Calculated properties

* AlCrF$_6$ (Fm$\bar{3}$m, cubic): PBEsol magnetic moment 0.4 μB/atom
* CuRuCaSi$_2$ (I$\bar{4}$m2, tetragonal), (001) in-plane biaxial strain of -1%: OFR2 calculated band gap 0.0 eV
* GaPdIrFe (F$\bar{4}$3m, cubic): TM (remark: doubtful) magnetic moment 0.9 μB/atom
* ThSi2-type YSi$_2$ (I4$_1$/amd, tetragonal): LDA density of states within about 0.2 eV of the Fermi level 0.403 states/eV per atom
* Co$_{13}$Pd$_2$ (P$\bar{1}$, triclinic): HSE06 calculated band gap 0.0 eV
* Ge$_5$Te$_6$ (R$\bar{3}$m, rhombohedral), biaxially strained by +2% in the (0001) plane, cell otherwise fixed: rev-vdW-DF2 density of states within about 0.4 eV of the Fermi level 0.554 states/eV per atom, energy relative to the unstrained cell 6.784 meV/atom, mean in-plane stress, positive in tension 1.780 GPa
* Bi$_2$ZrHf$_3$P$_2$ (P3m1, trigonal): PET-OMat-S (machine-learned potential) bulk modulus 111 GPa
* Al$_4$CuAg$_2$Ni (P3m1, trigonal): PBEsol formation energy -0.2 eV/atom
* AlGaPt$_2$Sr (I$\bar{4}$m2, tetragonal): MACE-MPA-0 (machine-learned potential) elastic constant C44 35.30 GPa, Poisson's ratio (Hill average) 0.354, longitudinal speed of sound in a polycrystal 3.521 km/s, transverse speed of sound in a polycrystal 1.675 km/s, elastic Debye temperature 205.4 K
* Zn$_4$HgS$_3$Se$_2$ (Imm2, orthorhombic): PBEsol bulk modulus 69 GPa
* Fe$_4$Mn$_2$SiGe (P4/mmm, tetragonal): optB88-vdW magnetic moment 0.8 μB/atom
* FePtO3 (R-3): r2SCAN (remark: not the ground state) magnetic moment 0.0 μB/atom
* WNbNaO$_6$ (P$\bar{4}$2$_1$m, tetragonal): GW (G₀W₀@r²SCAN) onset of strong absorption (10 per μm) 4.617 eV, reflectance at 589 nm 14.45 %, refractive index at 589 nm 2.226, extinction coefficient at 589 nm 0.000, refractive index at 193 nm 2.235, extinction coefficient at 193 nm 1.645
* In$_2$BaO$_4$ (R$\bar{3}$m, rhombohedral), sheared by +5.4% between the [1$\bar{1}$00] and [11$\bar{2}$0] axes: rev-vdW-DF2 electron effective mass 0.37 m_e
* Cd$_3$MgSSe$_3$ (P3m1, trigonal): PET-OMat-S (machine-learned potential) shear modulus (Hill average) 16.06 GPa, Young's modulus (Hill average) 43.19 GPa, elastic constant C11 68.50 GPa, elastic constant C12 38.00 GPa, elastic constant C13 31.56 GPa, elastic constant C33 76.35 GPa
* Mo$_2$Zr$_2$CN$_3$ (Imm2, orthorhombic), uniaxial strain ε = +0.5% along [010]: r2SCAN volume 11 Å³/atom